Computed values

Within DFT-LDA, a 2D form of VSSe (P6$_{3}$mc) (1 monolayer) (remark: doubtful) is found to have a WF of 5.54 eV. Within GGA-PBEsol, the (11-20) surface of RuCo3Ni2 (P3m1) (6.3 Å film) is found to have a WF of 4.58 eV. Within GGA-PBE, the (110) facet of intermetallic MnCoCuAl (P4mm) (d$_{slab}$ = 6.3 Å) (remark: not the ground state) is found to have a WF of 4.58 eV. The (11-20) surface of ZnSiP2 (P3m1) (5.6 Å film) was studied in GGA-PBE, where its WF equals 5.47 eV. Within r²SCAN, the (100) facet of intermetallic W$_{3}$Mo$_{2}$ (C2/m) (d$_{slab}$ = 19.2 Å) is found to have a WF of 4.36 eV. The (11$\bar{2}$0) facet of LiNiOS (R3m) (d$_{slab}$ = 4.6 Å) was studied in GGA-PBE, where its WF equals 4.69 eV. Within GGA-PBEsol, the (110) facet of titanium tantalum silicide TiTaSi$_{4}$ (F222) (d$_{slab}$ = 8.3 Å) is found to have a WF of 4.28 eV. A (110) film of NiPt (about 8 Å thick ({100} on the underlying cubic axes)) was studied in GGA-PBE, where its WF equals 5.25 eV. Within GGA-PBEsol, the (010) facet of platinum palladium telluride PtPdTe$_{4}$ (P2$_{1}$/c) (d$_{slab}$ = 9.9 Å) is found to have a WF of 4.50 eV. Within LDA+SOC, a 2D sheet of HfSnTe3S (No. 6) (1L) (remark: doubtful) is found to have a WF of 5.48 eV. Within GGA-PBEsol, a (0001)-cut slab of Ti (titanium) (t ≈ 12 Å, outermost Ti atoms replaced with Ta) is found to have a WF of 3.49 eV. The (010) facet of MnP-type palladium monogermanide (d$_{slab}$ = 3.6 Å) was studied in r²SCAN, where its WF equals 4.95 eV. A (100) film of WMoSi4 (about 8 Å thick ({001} on the underlying tetragonal axes)) was studied in GGA-PBE, where its WF equals 4.48 eV. The (010) facet of ruthenium vanadium oxide RuVO$_{4}$ (Cmmm) (d$_{slab}$ = 13.1 Å) was studied in r²SCAN, where its WF equals 6.33 eV. The (001) facet of hafnium palladium silicide HfPdSi (Pnma) (d$_{slab}$ = 15.0 Å) was studied in GGA-PBE, where its WF equals 3.80 eV. The (0001) facet of NiSi$_{2}$ (nickel disilicide) (P$\bar{3}$m1) (d$_{slab}$ = 15.9 Å) was studied in GGA-PBEsol, where its WF equals 5.40 eV. Experimentally, NiSi2 (Fm-3m) has a work function of 5.03 eV.